First-principles data

Task: estimate the DFT (LDA) result for the (100) facet of monoclinic W3Ta2Si10 (space group C2/m) (12.5 Å thick).
Answer: density of states within about 0.2 eV of the Fermi level 0.391 states/eV per atom

Task: estimate the DFT-HSE06 result for the (11-20) facet of hexagonal SnPtSc (space group P63mc) (9.0 Å thick).
Answer: density of states within about 0.2 eV of the Fermi level 0.453 states/eV per atom

Q: What does DFT-r2SCAN give for a (100)-oriented film of IrZrSi (roughly 13 Å in thickness, outermost Si sites occupied by Pb)?
A: The density of states within about 0.2 eV of the Fermi level is 0.687 states/eV per atom.

Q: What does DFT-PBEsol give for the (010) facet of orthorhombic NiTaP (space group Pnma) (5.3 Å thick)?
A: The density of states within about 0.2 eV of the Fermi level is 0.870 states/eV per atom.

Q: What does DFT-PBEsol give for the (10-10) facet of hexagonal AlBa2 (space group P-62m) (7.6 Å thick)?
A: The density of states within about 0.2 eV of the Fermi level is 1.470 states/eV per atom.

Task: estimate the DFT-HSE06 result for the (100) facet of tetragonal CoMgGe (space group P4/nmm) (17.3 Å thick).
Answer: density of states within about 0.2 eV of the Fermi level 0.417 states/eV per atom

Task: estimate the LDA (VWN) result for the (110) facet of tetragonal InNbZr2 (space group P4/mmm) (7.5 Å thick).
Answer: density of states within about 0.2 eV of the Fermi level 1.190 states/eV per atom

Task: estimate the rMS-RPBEl result for tetragonal FeScSi (space group P4/nmm).
Answer: density of states within about 0.2 eV of the Fermi level 0.761 states/eV per atom

Q: What does DFT-HSE06 give for the (100) surface of CoPtNi2 (space group I-4m2) (5.4 Å film) (remark: doubtful: the run may have ended in a false, metastable or unconverged electronic or spin state)?
A: The density of states within about 0.2 eV of the Fermi level is 0.305 states/eV per atom, the spin polarisation near the Fermi level is -20.84 % and the largest spin moment on one atom is 2.396 μB.

Q: What does r2SCAN+SOC give for the (110) facet of Heusler SnPd2Y (4.7 Å thick) (remark: doubtful)?
A: The density of states within about 0.2 eV of the Fermi level is 0.539 states/eV per atom.

Q: What does vdW-DF-cx give for the (010) surface of Mn2Al3Si2 (space group Cm) (7.5 Å film)?
A: The density of states within about 0.2 eV of the Fermi level is 0.413 states/eV per atom, the spin polarisation near the Fermi level is -44.73 % and the largest spin moment on one atom is 2.320 μB.

Q: What does HSEsol+SOC give for rhombohedral GaIrSrBa (space group R3m)?
A: The density of states within about 0.2 eV of the Fermi level is 0.605 states/eV per atom and the mean Fermi velocity is 3.243 10⁵ m/s.

Task: estimate the DFT-HSE06 result for the (010) facet of orthorhombic Au2CoLa5 (space group Pbam) (12.4 Å thick).
Answer: density of states within about 0.2 eV of the Fermi level 0.730 states/eV per atom

Q: What does DFT-r2SCAN give for a (001) film of MgPd2As (about 8 Å thick (on the ordered crystal's own axes), with Cd for the outermost Mg)?
A: The density of states within about 0.2 eV of the Fermi level is 0.446 states/eV per atom.

Q: What does DFT-r2SCAN give for the (001) facet of orthorhombic Sc3Se (space group Cmcm) (8.5 Å thick)?
A: The density of states within about 0.2 eV of the Fermi level is 1.147 states/eV per atom.

Q: What does DFT-HSE06 give for tetragonal Os2CeSi2 (space group I4/mmm)?
A: The density of states within about 0.2 eV of the Fermi level is 0.519 states/eV per atom.